DFT results

compound & symmetry & system & theory & remark & result \\
\hline
amorphous HfO$_2$ with 6.7×10¹⁴ OH/cm² & - & reaction PH2(tBu) → C4H10P* + H* (by P-H scission, with the H going to the surface's O; PH2(tBu) = (tert-butyl)phosphine), 1.19 nm² periodic slab, gas held at 10 Pa & transition-state theory on HSE06-D3(BJ)//r2SCAN+rVV10 & r2SCAN+rVV10 missed its lab check on sticking probabilities; a by-product's leaving isn't counted; one patch of a glass that a learned potential made; other bonds change too; the product can fall back, so it assumes a further step that takes 1 s & log₁₀ of the net reaction rate per surface site (s⁻¹) at 150 °C, side reactions ignored -10.8; log₁₀ of the net reaction rate per surface site (s⁻¹) at 250 °C, side reactions ignored -10.8; log₁₀ of the net reaction rate per surface site (s⁻¹) at 350 °C, side reactions ignored -11.3; log₁₀ of the net reaction rate per surface site (s⁻¹) at 450 °C, side reactions ignored -11.6 \\
gaseous Sn(NEtMe)4 & - & name: tetrakis(ethylmethylamido)tin & ωB97M-V//ωB97X-D3(BJ) & - & residual weight of the relaxed anion's extra-electron orbital after projecting out the occupied free-atom shells 4 %; r.m.s. radius of the attached electron's orbital in the geometry-optimised anion 2.2 Å \\
InGaZnO$_4$ with an amorphous structure & - & O atom (bonded to 3 Ga and 1 Zn; 2.63 Å from the defect) at interstitial H (charge -1; as a hydroxyl; nearest metals Ga at 2.3 Å, Ga at 2.4 Å, Zn at 2.4 Å, In at 2.6 Å and Zn at 2.7 Å) & r2SCAN meta-GGA & not checked against measurements; a learned potential made the glass; it may ionize in a larger cell; metals trap two of the electrons, and in HSE06 such forms are almost never as stable as charge +1; includes a lasting rearrangement of the glass; without the cell's charged background, about 0.2 eV higher per unit of positive charge; with the core hole its sign may differ & O 1s binding energy shift without final-state effects, relative to the O average in the defect-free film 0.26 eV; initial-state O 1s core-level shift (CLS) from the same atom's binding energy in the pristine structure -0.35 eV \\
β-trisilicon tetranitride & - & complex of C at the N position and Ge at the Si position, charge +1, on the N site with 3 Si at 1.73 Å, atom: Ge with 3 N at 1.82 to 1.83 Å and 1 C at 1.95 Å, part of the defect & r2SCAN meta-GGA & - & Ge Bader charge q (ground state) 2.02 e \\
P21/c monoclinic HfO$_2$ with 6.25% Y and 6.25% Sc cation-site substitution and 3.12% compensating O-site vacancies & - & fully relaxed, single Hf$_{28}$Y$_2$Sc$_2$O$_{62}$ SQS & HSE06 hybrid DFT & not checked against measurements & mean optical dielectric constant 4.16 \\
bare W(110) & - & Cl atom (in ClMoO2; bonded to Mo, and to W of the surface) of reacted MoO2Cl2 (split into ClMoO2 (on W) and Cl (on W)), coverage 0.88 per nm² & RPBE ΔSCF on r2SCAN+rVV10 geometries & its lab check passed, but had no case like this; other products may be lower & chlorine 2p3/2 electron binding energy below the Fermi level after calibration against a single experimental peak 198.91 eV \\
isolated neutral Na–Xe diatomic system & - & lowest-lying state found, central collision (b = 0), energy in the centre-of-mass frame & scalar-relativistic r2SCAN & not checked against measurements; the basis may hold a barely bound electron too tightly & closest-approach distance at 3000 eV 0.3498 Å \\
Ag(100) + 6.0 Br/nm² (adsorbed on the bare surface) & - & reaction 1/2 Br2(g) → Br(surface), 1.33 nm² supercell & rev-vdW-DF2//r2SCAN+rVV10 & r2SCAN+rVV10 missed its lab check & mean ΔE$_{rxn}$ from zero up to this coverage -1.69 eV; mean energy change of the reaction on going from 3.0 nm⁻² to this coverage -1.64 eV \\
gas-phase reaction Sc(OiPr)3 → Sc(OH)(OiPr)2 + propene & - & - & r2SCAN-D4//PBE0-D3(BJ) & not checked against measurements & heat of reaction at 298 K (ΔH, negative if exothermic) 70.9 kJ mol⁻¹ \\
pristine α-Al$_2$O$_3$(0001) & - & O atom (bonded to N, and to Al of the surface) of intact adsorbed N2O, coverage = 0.73/nm2 & PBEsol ΔSCF on r2SCAN+rVV10 geometries & not checked against measurements; less sure, as electrons probably drifted into a level that the hole pulls down & O 1s binding energy shift relative to O bonded to N in gas-phase N$_2$O -0.20 eV \\
layer of surface-bound C$_6$H$_6$ on (131)-oriented C54-TiSi$_2$ with silicon–titanium termination (unit cell with a < b < c) & - & supercell area of 1.84 nm² & r2SCAN+rVV10//rev-vdW-DF2 & not checked against measurements; at best metastable in rev-vdW-DF2; a forced packing, past saturation & E$_{ads}$ per adsorbate at 3.3 nm⁻² (average, negative = bound) -0.57 eV \\
CH$_3$C(CH)N* → CH$_2$C(CH)N* + H* on the Si-terminated (10$\bar{1}$1) surface of hexagonal MoSi$_2$ & - & - & harmonic transition-state theory on RPBE//rev-vdW-DF2 & - & log10 of the forward rate coefficient in s⁻¹ at 200 °C 2.8; log10 of the forward rate coefficient in s⁻¹ at 300 °C 4.5; log10 of the forward rate coefficient in s⁻¹ at 400 °C 5.8; log10(k$_{rev}$/s⁻¹) at 300 °C, per site at unit coverages 7.3 \\
pair of neutral S atoms in vacuum & - & unrestricted formalism, lowest electronic state obtained & scalar-relativistic r2SCAN & - & S² expectation value at an internuclear distance of 0.15 Å 0.00; S² expectation value at an internuclear distance of 0.2 Å 0.00; S² expectation value at an internuclear distance of 0.25 Å 0.00; S² expectation value at an internuclear distance of 0.3 Å 0.00; S² expectation value at an internuclear distance of 0.35 Å 0.00; S² expectation value at an internuclear distance of 0.4 Å 1.00 \\
4H-SiC & P63mc & B on C's site next to B on Si's site, 4H polytype, charge -1, spin 1/2, on the hexagonal site of Si and the quasi-cubic site of C, about Cs symmetry, nucleus: B with 3 C at 1.69 to 1.70 Å, part of the defect, 2.05 Å from the atom with the most spin & r2SCAN on HSE06 geometries & in a test radical the isotropic part was over 25% off the all-electron value & a$_{iso}$(¹¹B) 22.9 MHz; dipolar hyperfine coupling T of ¹¹B (A∥ = a$_{iso}$ + 2T) 17.7 MHz \\
the gas-phase dissociative electron attachment e⁻ + ReOF4 → ReOF3⁻ + F & - & - & PBE0-D3(BJ)//ωB97X-D3(BJ) & not checked against measurements & thermochemical threshold E$_{th}$(0 K) 1.83 eV \\
one Ta atom on free-standing pristine monolayer GaS & - & at its deepest site & r2SCAN+rVV10 & a lower state that displaces an atom of the sheet isn't counted & distance from the sheet's mid-plane 0.00 Å; net Bader charge of Ta 0.71 e; Hirshfeld magnetic moment of Ta 0.56 Bohr magnetons; total spin magnetic moment 1 Bohr magnetons; shortest Ta–Ga distance d$_{min}$ 2.56 Å; shortest Ta–S distance d$_{min}$ 2.86 Å \\
non-crystalline In-Ga oxide of metal composition In:Ga = 3:1 & - & Ga atom (neighbours O at 1.80, 1.85, 1.88 and 1.89 Å; nearest metal In at 2.96 Å; 2.99 Å from the defect) at an O vacancy (charge +2; the missing O was bonded to 2 In and 1 Ga; nearest metals In at 2.4 Å, In at 2.5 Å, Ga at 3.0 Å, In at 3.2 Å and Ga at 3.4 Å) & HSE06 on r2SCAN geometries & such values missed their lab check; a learned potential made the glass & C_Q (e²qQ/h) of ⁷¹Ga 29.8 MHz; electric field gradient asymmetry parameter 0.49 \\
dissociative electron ionisation of an isolated SeCl$_4$ molecule giving neutral SeCl$_3$, Cl⁺ and 2 outgoing electrons & - & - & CCSD(T)//ωB97X-D3(BJ) & not checked against measurements & thermochemical threshold E$_{th}$(0 K) 14.77 eV \\
the gas-phase dissociative ionization e⁻ + Al(OMe)2 → Al(OMe) + OCH3⁺ (rearranged) + 2 e⁻ & - & - & ωB97M-V//ωB97X-D3(BJ) & not checked against measurements & thermochemical threshold E$_{th}$(0 K) 9.65 eV \\
Ti at the Σ11 (113)[1-10] symmetric tilt grain boundary in fcc Rh & - & substituting for Rh 1.3 Å from the boundary plane, one solute atom per 0.84 nm² & r2SCAN meta-GGA & this method missed its lab check & energy change on moving the solute from a substitutional site in bulk Rh to the segregation site -0.05 eV \\
the aqueous cleavage of the Si-N bond of Si(NH2)F2-N(SiH3)2 (a cluster model of silicon nitride) by HF2⁻ & - & 3 further explicit waters, etchant at 1 mol/L, an alternative to the lowest path found, associative path & ωB97M-V/SMD//B3LYP-D4 & this method missed its lab check; ωB97M-V's Si-N barriers are far below those from measured etch rates & Gibbs energy of activation at 25 °C taken as the largest increase from the reactants or any preceding minimum 73.7 kJ mol⁻¹ \\
α-quartz silicon(IV) oxide & P3$_2$21 & Fe interstitial, overall spin moment 4 μB when the defect charge is +2, 3 μB when it is +1 & DD-r2SCAN & - & double donor level (+2/+1) above E$_v$ 5.80 eV; double donor level (+2/+1) below E$_c$ 4.78 eV \\
P21/c monoclinic phase of HfO$_2$ with Al dopants at 6.25% of cation sites and charge-neutralizing O vacancies at 1.56% of sites & - & fully relaxed, single Hf$_{30}$Al$_2$O$_{63}$ SQS & r2SCAN+rVV10 & not checked against measurements & energy above the polar orthorhombic phase (Pca2_1) -42.1 meV per formula unit \\
Zn at the Σ5 (210)[001] symmetric tilt grain boundary in fcc Ir & - & one solute atom per 0.83 nm² & r2SCAN meta-GGA & only its sign was checked against measurements; the fracture surfaces are metastable & Rice-Wang embrittlement energy per solute atom, signed negative for embrittlers and positive for cohesion enhancers, solute at its lowest-energy site on either fracture surface -1.19 eV; ΔW$_{sep}$ (solute at its lowest-energy fracture-surface site) -0.23 J m-2 \\